Calculated properties

The reaction O-Ta(NMe2)4* + H2S → O-Ta(NMe2)3(SH)* + HNMe2 (co-reactant's ligand exchange; following O-H* + Ta(NMe2)5 → O-Ta(NMe2)4* + HNMe2; the grafted Ta is bonded to one O of the surface) on (101) surface of α-cristobalite SiO2 with 4.9 Q³ silanols per nm² (periodic cell with a 1.63 nm² cross section) was studied in transition-state theory on HSE06-D3(BJ)//r2SCAN+rVV10 (remark: r2SCAN+rVV10 missed its lab check on barriers; a lower path may exist), where its log10 of the rate of crossing the barrier in s⁻¹ (from the gas at 1 Torr, per free site, 300 °C) equals 4.5, its log10 of the rate of crossing the barrier in s⁻¹ (from the gas at 1 Torr, per free site, 400 °C) equals 4.2, its log10 of the rate constant of crossing the barrier in s⁻¹ (from the adsorbed state, 100 °C) equals 10.0, its log10 of the rate constant of crossing the barrier in s⁻¹ (from the adsorbed state, 200 °C) equals 10.3, its log10 of the rate constant of crossing the barrier in s⁻¹ (from the adsorbed state, 300 °C) equals 10.5 and its log10 of the rate constant of crossing the barrier in s⁻¹ (from the adsorbed state, 400 °C) equals 10.6.
Within HSE06 on r2SCAN+rVV10 geometries, a vacuum-separated HfO2 (100) slab containing 6 cation planes and constructed from the cubic structure (space group Fm-3m) (25 Å² surface cell, 1 H2O added to each of the top and bottom faces) (remark: not checked against measurements; the film left that phase as it relaxed, and what it became depends on the search; sensitive to the arrangement of H; the k-mesh can miss a band edge) is found to have an ionisation energy (mean of both faces) of 7.50 eV, an electron affinity (mean of both faces) of 1.67 eV and a computed band gap (counting any surface states) of 5.83 eV.
Within DFT (PBEsol), the band of the bend of OH bonded to two Al and Ru (the higher in wavenumber of 2 such; one mode per cell) at the reacting site after the step Ru(chd)(CO)3 → Ru(chd)(CO)2* + CO (chd = 1,3-cyclohexadiene) on hydroxylated α-Al2O3(0001) surface with 15.3 bridging OH groups per nm² (lateral cell size 1.4 nm²) (remark: not checked against measurements; the product may have lower forms) is found to have an infrared intensity (per cell, field normal to the surface) of 30 km/mol.